Calculated properties

amorphous phase of InGaZnO4 (3 K/ps quench), Ga atom (bonded to 5 O; 3.43 Å from the defect) at an O vacancy (charge 0; the missing O was bonded to 3 In; nearest metals In at 1.9 Å, In at 2.0 Å, In at 2.1 Å, Zn at 2.9 Å and Ga at 3.4 Å) by LAK on r²SCAN geometries (remark: such values missed their lab check; a learned potential made the glass) → quadrupole coupling C_Q of ⁷¹Ga -21.2 MHz